Simulation summary

1. Al₅GaP₄As₂ (P3m1), Zn dopant on an Al site (Zn_{Al}) (site 1 of 5), with 5% zinc: DFT (PBEsol) (remark: doubtful) net spin magnetisation per cell 0.423 μ_B, largest on-site spin moment 0.042 μ_B
2. ordered Mg₀.₇₅Cd₁.₂₅Si (P4̄3m): DFT (PBEsol) electronic DOS in a window of about ±0.4 eV centered on the Fermi energy 0.159 states/eV per atom, mixing energy relative to Mg₂Si and Cd₂Si in the Fm3̄m structure -26.05 meV atom⁻¹, VRH shear modulus G 32.09 GPa, Hill-averaged Young's modulus 82.64 GPa, highest Γ-point phonon frequency of the simulation cell 291.8 1/cm, Poisson's ratio ν_H in the Hill approximation 0.287
3. Sn₃TaS₈ (P3̄m1), neutral S-site vacancy (V_{S}) (site 1 of 4), supercell size: 36 atoms: HSE06+D3(BJ) electronic DOS in a window of about ±0.4 eV centered on the Fermi energy 0.128 states/eV per atom
4. Al₃Cu₂Ag₂ (R3m), Ni dopant on a Cu site (Ni_{Cu}) (next to 6 Al and 6 Cu), 1-in-8 replacement: r2SCAN meta-GGA lattice constant a 2.828 Å, c 44.97 Å, ⟨d_NN⟩ (dopant site, 12-fold coordination) 2.676 Å, change in average atomic volume -0.701 %